Task: estimate the r²SCAN, from the optical spectrum result for orthorhombic MgAgAl (Pnma).
Answer: plasma frequency of the conduction electrons 5.85 eV

Q: What does r²SCAN, from the optical spectrum give for cubic Li2NiSb (F-43m)?
A: The plasma frequency of the conduction electrons is 5.37 eV.